Sn2Si2Ge3C (Cm), under biaxial strain of -1.5% in the (100) plane | PBE | density of states within about 0.2 eV of the Fermi level: 0.199 states/eV per atom | energy relative to the unstrained cell: 4.595 meV/atom | mean in-plane stress, positive in tension: -2.269 GPa
NiZr2 (I4/mcm) | LDA | density of states within about 0.2 eV of the Fermi level: 1.026 states/eV per atom
1T-CrSe2 | LDA | density of states within about 0.2 eV of the Fermi level: 0.627 states/eV per atom | mean Fermi velocity: 3.521 10⁵ m/s | spin polarisation near the Fermi level: 68.36 % | largest spin moment on one atom: 2.675 μB
damiaoite (In2Pt) | RPBE | density of states within about 0.2 eV of the Fermi level: 0.408 states/eV per atom | mean Fermi velocity: 10.80 10⁵ m/s
PtPdSi2 (P21/m), same cell size and shape as PdNiSi2 | r2SCAN+rVV10 | density of states within about 0.2 eV of the Fermi level: 0.217 states/eV per atom
Ge2VSbTe5 (P3m1), under biaxial strain of -1.6% in the (0001) plane | rev-vdW-DF2 | density of states within about 0.2 eV of the Fermi level: 0.453 states/eV per atom | spin polarisation near the Fermi level: 91.11 % | largest spin moment on one atom: 2.084 μB | energy relative to the unstrained cell: 3.848 meV/atom | mean in-plane stress, positive in tension: -1.341 GPa
VTiSi4 (F222), under biaxial strain of +2% in the (100) plane | AM05 | density of states within about 0.2 eV of the Fermi level: 0.374 states/eV per atom
CuO (P42/mnm) | LDA | density of states within about 0.2 eV of the Fermi level: 0.956 states/eV per atom